Calculated properties

InGaZnO4 (amorphous), Ga atom (with a share of the trapped electrons; neighbours O at 1.84, 1.87, 1.90 and 1.91 Å; nearest metal In at 3.07 Å; 2.26 Å from the defect) at an O vacancy (charge 0; the missing O was bonded to 1 In, 1 Ga and 1 Zn; nearest metals In at 1.8 Å, Zn at 1.9 Å, Ga at 2.3 Å, In at 2.9 Å and In at 3.5 Å); LAK ΔSCF on r2SCAN geometries (remark: not checked against measurements; a learned potential made the glass); core-level Ga 2p binding-energy shift (relative to its element's mean in the defect-free film) 0.36 eV
baddeleyite-type HfO2, substitutional iron impurity at the hafnium site, charge +2, spin 3, about C1 symmetry, nucleus: O with 1 Fe at 2.21 Å and 2 Hf at 2.22 to 2.26 Å, 2.21 Å from the atom with the most spin; DD-PBE0 on HSE06 geometries (remark: a lower, rearranged state exists); isotropic ¹⁷O hyperfine coupling a -16.2 MHz; axial ¹⁷O hyperfine coupling b (A∥ = a + 2b) -19.7 MHz; quadrupole coupling eQVzz/h of ¹⁷O -13.8 MHz; net spin on the atom (in its Voronoi cell) 0.946 electrons
amorphous TiO2 surface bearing 4.1 OH groups per nm², reaction [C5H5N]H* + HfCl4 → [C5H5N]HfCl3* + HCl at a full inhibitor layer of pyridine (bound by pyridine + H* → C5H6N*; 1.4 per nm²), in-plane cell area 1.46 nm², pressure of the gas 10 Pa; transition-state theory on optB88-vdW//r2SCAN+rVV10 (remark: not checked against measurements; a lower path may exist; an unconfirmed saddle; one patch of a glass that a learned potential made; the reference layer relaxed to a lower form; with estimated vibrations); log10 of the net rate per site in s⁻¹, ignoring competing reactions (150 °C) -5.6; log10 of the net rate per site in s⁻¹, ignoring competing reactions (250 °C) -2.0; log10 of the net rate per site in s⁻¹, ignoring competing reactions (350 °C) -0.3
Ga on Ta's site in amorphous Ta4N5, mean over sites; r²SCAN (remark: not checked against measurements; a learned potential made the glass; only 1 site gave a value; sites were chosen for an easy hop of the host's atom); activation energy of the vacancy hop relative to Ta's own (barrier difference less binding) -0.52 eV
gas-phase ion-pair formation e⁻ + SnH(OMe) → Sn(OMe)⁺ + H⁻ + e⁻; CCSD(T)//ωB97X-D3(BJ) (remark: not checked against measurements); thermochemical threshold energy at 0 K 8.38 eV
0.7 HF/nm² adsorbed on fluorinated α-Al2O3(0001) with an initial bridging-F coverage of 15.3 nm⁻², 1.37 nm² surface cell; rev-vdW-DF2//r2SCAN+rVV10; shift of the vacuum level from the unmodified surface (against the potential deep in the slab) 0.44 eV
bixbyite In2O3 (space group Ia-3), indium vacancy defect, charge 0, spin 1/2, on the In site with 6 O at a mean 2.19 Å, about C2 symmetry, nucleus: In with 5 O at 2.05 to 2.21 Å, 3.16 Å from the atom with the most spin, mean of 2 alike; PBEsol on HSE06 geometries; net spin on the atom (in its Voronoi cell) 0.000 electrons
gas-phase DEA channel GeH3(OH) + e⁻ → GeH3⁻ + OH; PBE0-D3(BJ)//ωB97X-D3(BJ) (remark: not checked against measurements); thermochemical threshold energy at 0 K 2.51 eV
bilayer of H-MoSTe (S-Mo-Te from the bottom) on MoSe2 midway between AbA BaB and AbA CbC stacking, stacking notation starts at the bottom, capitals mark anions, common in-plane lattice imposed on the layers; r2SCAN+rVV10 (remark: not checked against measurements); energy relative to AbA BaB stacking 18.24 meV per unit cell; interlayer spacing between the facing atomic planes 3.249 Å; electrostatic potential step (vacuum above minus below) 1435.9 mV
a-InGaZnO (In:Ga:Zn = 1:3:2), O atom (bonded to 1 In, 1 Ga and 1 Zn; 2.98 Å from the defect) at interstitial H (charge +1; as a hydroxyl; nearest metals Ga at 2.4 Å, Zn at 2.6 Å, In at 2.6 Å, Ga at 2.7 Å and Zn at 2.9 Å); r²SCAN (remark: not checked against measurements; a learned potential made the glass; without the cell's charged background, about 0.2 eV higher per unit of positive charge; with the core hole its sign may differ); initial-state O 1s binding-energy shift (relative to its element's mean in the defect-free film) 0.01 eV; initial-state O 1s binding-energy shift (relative to the same atom without the defect) -0.04 eV
gas-phase reaction Hf(CH3)2Cp2 + SiH(OSiH3)3 → HfH(CH3)Cp2 + Si(CH3)(OSiH3)3, second reactant: a molecular model of a hydride; surface modeled: silica; r2SCAN-D4//ωB97X-D3(BJ) (remark: not checked against measurements); reaction enthalpy at 298 K -30.2 kJ/mol
interstitial C near the interface of SiO2 on the polar faces of 4H-SiC, 3.3 Å into the amorphous SiO2 from interface 1, the Si face, (0001), of 4H-SiC against SiO2, bonded to 1 O + 1 Si at charge +2, bonded to 1 O + 2 Si at charge -2; HSE06 (remark: one site in one model; this method missed its lab check); isotropic C-13 hyperfine coupling of the atom with the most spin (charge state +1) 316.3 MHz
the gas-phase dissociative electron attachment e⁻ + BFBr → BBr + F⁻; r2SCAN-D4//ωB97X-D3(BJ) (remark: not checked against measurements); thermochemical threshold energy at 0 K 2.56 eV
a-SiO2 surface, OH coverage 4.1 nm⁻², etch step (*O)2Si(OH)2 + HCl(g) → (*O)SiCl(OH)2 + *OH (HCl breaking the Si-O back bond), reactant-state bonds at one Si centre: r(Si–O) = 1.60/1.63/1.64/1.64 Å, cell area = 1.45 nm²; HSE06-D3(BJ)//r2SCAN+rVV10 (remark: not checked against measurements; one patch of a glass that a learned potential made; one site of one small amorphous model; the surface is metastable, as it has a lower form); adsorption energy before reaction (negative if bound) -0.36 eV; reaction energy (from the separated reactants to the product) 0.00 eV; reaction energy (from the separated reactants to the product, at the best site found) -0.19 eV
cuprite (Cu2O), substitutional boron impurity at the oxygen site, under the most favourable growth conditions for the dopant, Δμ_B = -4.19 eV and Δμ_O = -1.57 eV relative to the elemental phases; r2SCAN with HSE06 band edges (remark: not checked against measurements); formation energy with Fermi level at valence band top (charge +1) 4.84 eV; formation energy with Fermi level at valence band top (charge 0) 5.84 eV; formation energy with Fermi level at valence band top (charge -1) 7.22 eV; formation energy with Fermi level at valence band top (charge -2) 10.03 eV; formation energy with Fermi level in mid gap 5.84 eV
migration of the C atom deeper into Mo at its (110) surface, 1.8 carbon atoms nm⁻², surface to subsurface (depth ≤ 2.15 Å), most stable site in each region; RPBE + harmonic transition-state theory on rescaled rev-vdW-DF2 geometries and vibrations; log10 of the rate constant in s⁻¹ (200 °C) -5.0; log10 of the rate constant in s⁻¹ (300 °C) -1.9; log10 of the rate constant in s⁻¹ (400 °C) 0.2
clean (111) surface of copper, reaction [C2H5O]* + Hf(NMe2)4 → NMe2* + [C2H5O]Hf(NMe2)3 (Hf(NMe2)4 = tetrakis(dimethylamido)hafnium) at a full inhibitor layer of ethanol (bound by EtOH → C2H5O* + ½ H2; 4.7 per nm²), less one molecule per cell,, 1.48 nm² supercell; optB88-vdW//r2SCAN+rVV10 (remark: not checked against measurements; from a constrained structure, not a true saddle; the top may be a constrained point on the way into the layer); transition-state energy (relative to the separated reactants) -0.47 eV; activation barrier (from the adsorbed state) 0.53 eV
HCOOH* → COOH* + H* on ethylbenzene-precovered Ru(0001) (1.3 molecules/nm²), 1.59 nm² cell, PhEt: ethylbenzene; rev-vdW-DF2; C-H distance in the transition state (breaking bond) 1.38 Å; magnitude of the transition state's imaginary frequency (rigid slab) 430 cm-1; net Bader charge on the adsorbate in the transition state -0.64 e; zero-point correction to the forward barrier -0.13 eV
clean (0001) surface of cobalt, reaction aniline → C6H6N* + H* (by C-H scission), in-plane cell area 0.84 nm², pressure of the gas 10 Pa; transition-state theory on optB88-vdW//r2SCAN+rVV10 (remark: r2SCAN+rVV10 missed its lab check on sticking probabilities; with estimated vibrations); log10 of the rate constant of the reaction from the adsorbed state in s⁻¹ (250 °C) 5.1
reaction of Si(OSiH3)2(OH)–OSiH3 (model compound for SiO2) with HF and the H3O⁺ ion that cleaves the Si–O linkage in water, 3 extra explicit H2O, [preassociated etchant] = 1 M, associative mechanism; ωB97M-V/SMD//B3LYP-D4 (remark: this method missed its lab check; the change with temperature is unreliable); Gibbs energy barrier at 80 °C (largest rise from the reactants or any minimum reached first) 80.6 kJ/mol; log10 of the Eyring rate per bond in s⁻¹ (80 °C, 1 mol/L of preassociated etchant) 0.9
clean (11-20) face of GaN, neutral Ge atom on Ga's site, 1.14 nm² surface cell; r2SCAN+rVV10 (remark: this method missed its lab check; the reference has a trapped carrier, so it depends on that one's depth); segregation energy from the fifth atomic layer to the top atomic layer (negative if favourable) -1.40 eV; segregation energy from the fifth atomic layer to the second atomic layer (negative if favourable) -0.62 eV; segregation energy from the fifth atomic layer to the third atomic layer (negative if favourable) -0.39 eV; segregation energy from the fifth atomic layer to the fourth atomic layer (negative if favourable) -0.16 eV
the gas-phase dissociation GaH3(CO)⁺ → GaH3 + CO⁺; ωB97M-V//ωB97X-D3(BJ) (remark: not checked against measurements); dissociation energy at 0 K 4.66 eV
free-standing (100) slab of polar orthorhombic (Pca21) ZrO2 with 3 cation layers, polar axis along c, clean surfaces; one-shot HSE06 on r2SCAN+rVV10 orbitals and geometries (remark: not checked against measurements; the film left that phase as it relaxed, and what it became depends on the search; the k-mesh can miss a band edge); ionisation energy (mean of both faces) 8.39 eV; electron affinity (mean of both faces) 3.17 eV; calculated band gap (counting any surface states) 5.22 eV
4H-SiC:Ga (P63mc, 1.56% of C sites, [Ga] = 7.6×10²⁰ cm⁻³), periodically repeated neutral dopants, h site coordinated by 4 Si, r2SCAN lattice constants of the pristine host, site symmetry 3m, no SOC; TASK on r2SCAN geometries (remark: not checked against measurements; another form is close in energy, and other methods may prefer it); calculated mean energy of the majority-spin Ga p level in the gap (above the valence band edge) 0.87 eV; calculated bottom of the majority-spin Ga p level in the gap (above the valence band edge) 0.64 eV; calculated top of the majority-spin Ga p level in the gap (above the valence band edge) 1.14 eV; filling of the majority-spin Ga p level in the gap 100 %; share on Ga of the majority-spin Ga p level in the gap 30 %
Rh(211): cyclo[CCH(O)CHCHCHCH]* → cyclo[CCCH(O)CHCHCH]* + H*; rev-vdW-DF2 (remark: this method missed its lab check); activation barrier from the adsorbed reactant 0.61 eV
O-site N dopant in amorphous InGaZnO (In/Ga/Zn = 3/1/1), at the oxygen site with four indium nearest neighbours at 2.12, 2.24, 2.34 and 2.37 Å prior to defect formation; HSE06 (relaxed in HSE06) (remark: a learned potential made the glass; not checked against measurements, and a related check on crystals missed; the RPA puts such levels lower in energy; one site in one model; includes a lasting rearrangement of the glass); transition level below conduction band (+1/-1) 0.37 eV
gas-phase oxidative addition Rh(C2H4)Cp + CH3OH → RhH(C2H4)(CH3O)Cp; PBE0-D3(BJ)//ωB97X-D3(BJ) (remark: the same calculation in ωB97M-V missed its lab check on transition metals' reaction enthalpies); reaction enthalpy at 298 K -27.3 kJ/mol
rhombohedral GeTe, silicon interstitial; DD-RSH-CAM (remark: a lower state may be missing; spin-orbit coupling matters here, and is left out; may be too deep; a charge may not be stable; this method missed its lab check); transition level above valence band (-1/-2) 0.41 eV; transition level below conduction band (-1/-2) 0.13 eV
the gas-phase dissociative electron attachment e⁻ + C2F5Cl → C2F5 + Cl⁻, parent molecule: chloropentafluoroethane; ωB97M-V//ωB97X-D3(BJ) (remark: not checked against measurements); thermochemical threshold energy at 0 K 0.08 eV
gaseous Nb(OH)3⁺, doublet, cation of: trihydroxoniobium; ωB97X-D3(BJ); zero-point energy 1.058 eV; lowest harmonic wavenumber 33 cm-1; highest harmonic wavenumber 3885 cm-1
the aqueous cleavage of the Si-Cl bond of Si(OH)3-Cl by OH⁻, 3 further explicit waters, etchant at 1 mol/L, direct path with no adduct; ωB97M-V/C-PCM//B3LYP-D4 (remark: this method missed its lab check); Gibbs energy of the reactant complex relative to the separated reactants (25 °C) -37.5 kJ/mol; Gibbs energy of the transition state relative to the separated reactants (Si-O forms, Si-Cl breaks and 2 H transfers, 25 °C) 2.0 kJ/mol; Gibbs energy of the product complex relative to the separated reactants (25 °C) -133.4 kJ/mol
aqueous cleavage of the Si-O bond of SiF-O at a corner of the cube Si8O12, whose other corners bear H (a cluster model of SiO2) by H3PO4, 3 added explicit waters, c(etchant) = 1 mol/L, along the associative path; PBE0-D3(BJ)/SMD//B3LYP-D4 (remark: this method missed its lab check); Gibbs energy barrier at 25 °C (largest rise from the reactants or any minimum reached first) 70.7 kJ/mol; log10 of the Eyring rate per bond in s⁻¹ (25 °C, 1 mol/L of etchant) 0.4